{"formula": "Rb₃ZnSbSe", "sg": "R3m, rhombohedral", "xc": "DFT (r2SCAN)", "mass density [g/cm3]": 3.35, "formation energy with respect to competing phases [meV atom⁻¹]": 109, "cohesive energy Ec [eV/atom]": 2.24}
{"formula": "CuAu-ordered Ga₂SbAs", "xc": "r2SCAN+rVV10", "mass density [g/cm3]": 5.49, "formation energy with respect to competing phases [meV atom⁻¹]": 35, "cohesive energy Ec [eV/atom]": 3.27}
{"formula": "NaCu₂ScF₈", "sg": "I422, tetragonal", "xc": "r2SCAN+U", "mass density [g/cm3]": 4.23, "formation energy with respect to competing phases [meV atom⁻¹]": 3}
{"formula": "ScC3Bi4", "sg": "P3", "xc": "r2SCAN+rVV10", "mass density [g/cm3]": 8.16, "formation energy with respect to competing phases [meV atom⁻¹]": 35, "cohesive energy Ec [eV/atom]": 4.87, "electronic DOS g(EF) [per eV per atom]": 0.18}
{"formula": "LiSrCuO₂", "sg": "Cm, monoclinic", "case": "NSP calculation", "xc": "DFT (r2SCAN)", "mass density [g/cm3]": 4.27, "cohesive energy Ec [eV/atom]": 4.48}
{"formula": "Er₃CoBr₃", "sg": "I4₁32, cubic", "case": "NSP calculation", "xc": "r2SCAN+rVV10", "mass density [g/cm3]": 7.57, "electronic DOS g(EF) [per eV per atom]": 0.376}
{"formula": "Cu₄ZrO₄", "sg": "P-1, triclinic", "xc": "DFT (r2SCAN)", "mass density [g/cm3]": 5.80, "formation energy with respect to competing phases [meV atom⁻¹]": 59, "cohesive energy Ec [eV/atom]": 5.16}
{"formula": "Ti₇Ge", "sg": "P222, orthorhombic", "xc": "DFT (r2SCAN)", "mass density [g/cm3]": 5.01, "formation energy with respect to competing phases [meV atom⁻¹]": 63, "cohesive energy Ec [eV/atom]": 4.77, "electronic DOS g(EF) [per eV per atom]": 0.75}